Calculated properties

r²SCAN predicts that Hf3O (R-3c) has a phonon contribution to the resistivity at T = 300 K along the best-conducting axis of 30.50 uOhm cm, a ratio of the largest to the smallest principal resistivity of 2.21, a Ziman resistivity ρe-ph at T = 77 K (r²SCAN) of 8.11 uOhm cm, a r2SCAN phonon-limited TCR at 300 K of 0.365 % per K, a τ_Drude (300 K, r2SCAN) of 21.3 fs and a plasma energy ħω_p (r2SCAN) of 2.19 eV. GGA-PBEsol predicts that hexagonal TiB2 has a phonon contribution to the resistivity at T = 300 K along the best-conducting axis of 5.92 uOhm cm, a ratio of the largest to the smallest principal resistivity of 1.26, a phonon contribution to the electrical resistivity at 77 K (Ziman formula) of 0.18 uOhm cm, a temperature coefficient of the phonon-limited resistivity at 300 K of 0.558 % per K, a Drude scattering time τ at 300 K of 58.3 fs and a DFT-PBEsol intraband plasma frequency of 3.63 eV. GGA-PBEsol predicts that ZrSiSe (P4/nmm) has a phonon contribution to the resistivity at T = 300 K along the best-conducting axis of 16.29 uOhm cm, a ratio of the largest to the smallest principal resistivity of 3.14, a phonon contribution to the electrical resistivity at 77 K (Ziman formula) of 2.14 uOhm cm, a temperature coefficient of the phonon-limited resistivity at 300 K of 0.399 % per K, a Drude scattering time τ at 300 K of 37.8 fs and a DFT-PBEsol intraband plasma frequency of 2.48 eV. GGA-PBEsol predicts that MnNiAs (F-43m) has a phonon contribution to the resistivity at T = 300 K along the best-conducting axis of 14.12 uOhm cm, an average phonon-limited current spin polarization of 100 %, a magnitude of the mean phonon-limited current spin polarization of 100 % and a phonon-limited current spin polarization P, maximized over direction of 100 %.